Simulation summary

compound & space group & system & method & result \\
\hline
Zn2Si2AsP3 & #5 & vacant phosphorus site, 2b (0, 0.74, 0.5) & r²SCAN with HSE06 band edges & (+1/0) CTL above the VBM 0.91 eV; (+1/0) CTL below the CBM 0.99 eV; (0/−1) CTL above the VBM 1.05 eV; (0/−1) CTL below the CBM 0.85 eV \\
IrNi2Cr & #119 & (112) face, IrNi2Cr termination above IrNi2Cr & r2SCAN & surface energy 2.31 J m-2 \\
VP2O7 & #4 & (001) face, O (out of PO2) termination above PO (out of PO2) and O & r²SCAN+U & change in distance of the outermost O atoms from the slab midplane on relaxation 0.08 angstrom \\
Ga4Pt4La3 & #71 & (001) face, La termination above 2 Ga and, on the other side, LaPt2 termination above La & r2SCAN & surface energy averaged over both terminations 1.18 J m-2; half the trace of the mean surface stress tensor (tensile positive) 1.1 N/m \\
MgZn3S4 & P-43m & S on Zn's site, in the growth that favours it most & r²SCAN with HSE06 band edges & ΔHf (EF = E_VBM + Eg/2) 2.27 eV \\
TeSe & P1 & S on Se's site, site 1a at 0.5 0.23 0.68, in the growth that favours it most & r²SCAN+rVV10 with HSE06 band edges & ΔHf (EF = E_VBM + Eg/2) 0.14 eV \\
C4H4CdN4O6 & #14 & (100) face, half a plane of O termination above N, O, O, O, H, H, half a plane of O and H & r²SCAN+rVV10 & cleavage energy Ecl 24.2 meV Å⁻²; ESS − EV (filled surface states) 0.44 eV; mean in-plane tensile surface stress 0.0 N/m \\
Sc2BaSi3O10 & #11 & antisite scandium on the barium sublattice & r²SCAN with HSE06 band edges & ZPL (h⁺ capture at q = 0) 4.60 eV; Franck-Condon shift dFC for capture of a hole by a center of charge 0 1.05 eV; mean phonon energy ħω for hole capture at q = 0 69 meV; Huang–Rhys factor (lower bound) for hole capture in the 0 charge state 15.3; crossing-point barrier for nonradiative multiphonon hole capture by the center in charge state 0 3.02 eV; peak photon energy emitted if hole capture by the 0 charge state is radiative 3.56 eV \\
LaPtO3 & Pbcm & (110) surface, ending in 2 O over La, from the bulk band edges & r2SCAN & VBM depth below vacuum 4.15 eV \\
6H-BaFeO3 & P63/mmc & - & r2SCAN & formation energy per atom -2.24 eV per atom \\
Sr4Ir6O19 & I23 & (111) surface, ending in O over SrO3 and, on the other side, ending in 3 O over 6 O & r2SCAN & surface energy averaged over both terminations 1.24 J m-2; half the trace of the mean surface stress tensor (tensile positive) 0.4 N/m \\
InVO4 & Cmcm & Ni on In's site & r²SCAN with HSE06 band edges & FWHM at 300 K of the luminescence from electron capture by a centre of charge 0 0.68 eV \\